Calculated properties

Mn2FeRh4Sb (P4/mmm) by r2SCAN meta-GGA → atomic volume 14.6 Å^3/atom
Ca₉Ge₂S₈ (#3) by r2SCAN meta-GGA → shear modulus G 29 GPa, tensile modulus 73 GPa
Bi2Mg4O9 (Pbcn) by r2SCAN meta-GGA → elongation ratio of the Wulff shape 1.02, equilibrium morphology flatness 1.02, Wulff area ratio A_{hkl}/A_total for the dominant form 30 %, Wulff-averaged surface energy 1.32 J/m2, 5 nm particle formation energy -1.897 eV/atom, sphericity (Wulff construction) 0.95
Sc₅Ti₄N₇ (scandium titanium nitride) (#12), dilute O impurity by r2SCAN meta-GGA → heat of solution of oxygen on the nitrogen sublattice -6.92 eV, N-site substitutional solution enthalpy of O at solute saturation 0.09 eV, volume change per O atom substituting for N -1.7 Å³
K2SrNi4Ge4 (I4/mmm) by r2SCAN+rVV10 → magnetic moment 0.00 μB per atom
Y₁₀Pt₅Bi intermetallic (#125), interstitial H by r2SCAN meta-GGA → binding energy E_b of one inserted H atom 1.19 eV, excess volume of the cell with one added H atom over the pristine cell 1.5 Å³, H-induced change in net cell magnetic moment (one atom added) -0.78 Bohr magnetons
NdCo₉Si₄ (neodymium cobalt silicide) (#140), (110) surface plane by RPBE → RPBE-calculated oxygen adsorption energy ΔE_O* -1.03 eV
Rb₃Sc₂AlF₁₂ (rubidium scandium aluminum fluoride) (#2) by r2SCAN meta-GGA → electronic dielectric constant 2.04, frequency of the lowest Γ-point optical mode 46 cm⁻¹, highest zone-centre vibrational frequency including the LO shift 716 cm⁻¹
AgZnF₇ (silver zinc fluoride) (#74) by HSE06 hybrid DFT → calculated electronic band gap 1.47 eV
BaZnOTe (#63) by HSE06 hybrid DFT → calculated electronic band gap 2.49 eV
Ho3N2 (P-3m1) by r2SCAN+D4 → formation energy per atom -1.65 eV/atom
Hf₄SiN₂ (#63), (023) surface plane by r2SCAN meta-GGA → work function 3.52 eV